Simulation summary

N$_{2}$STi$_{2}$ (Cmc2$_{1}$), (010) face, 8.9 Å thick film | optB88-vdW | E$_{vac}$ − E$_{VBM}$ 5.9 eV
Cl$_{6}$ReTl$_{2}$ (Fm-3m), (111) face, 22.5 Å thick film | BLYP (remark: not the ground state) | E$_{vac}$ − E$_{VBM}$ 5.2 eV
YbZn2As2 (P-3m1), (11-20) surface, 4.1 Å film | HSE06 | E$_{vac}$ − E$_{VBM}$ 4.7 eV
ordered Hf$_{0.6}$Zr$_{0.4}$Se$_{2}$ (C2/m), 2D sheet, 2L | rVV10 | E$_{vac}$ − E$_{VBM}$ 5.7 eV
CrGdO$_{3}$ (Pnma), (001) face, 10.5 Å thick film | r2SCAN (remark: not the ground state) | E$_{vac}$ − E$_{VBM}$ 4.5 eV
BaBr$_{2}$HgO$_{2}$Pb (Cm), (010) face, 4.1 Å thick film | r2SCAN | E$_{vac}$ − E$_{VBM}$ 6.2 eV
Ga5P3As2 (Cm), (010) surface, 5.9 Å film | r²SCAN+D3(BJ)-ATM | E$_{vac}$ − E$_{VBM}$ 5.5 eV
HgS (Pmn2$_{1}$), (100) face, 3.8 Å thick film | r2SCAN | E$_{vac}$ − E$_{VBM}$ 5.5 eV [measured: HgS (phase not stated): ionisation energy = 5.9 eV (photoelectric threshold)]
AlBInP$_{3}$ (Imm2), (010) face, 9.2 Å thick film | HSE06 | E$_{vac}$ − E$_{VBM}$ 5.0 eV
GaNaO$_{2}$, slab model of the (010) surface, t ≈ 7 Å, outermost Na atoms replaced with Cu | HSE06 | E$_{vac}$ − E$_{VBM}$ 6.8 eV
Al$_{3}$AsSb$_{2}$ (P6$_{3}$mc), (10-10) face, 3.7 Å thick film | PBEsol | E$_{vac}$ − E$_{VBM}$ 5.2 eV
ordered CdS$_{0.6}$Se$_{0.2}$Te$_{0.2}$ (Imm2), (010) face, 4.3 Å thick film | LDA | E$_{vac}$ − E$_{VBM}$ 5.5 eV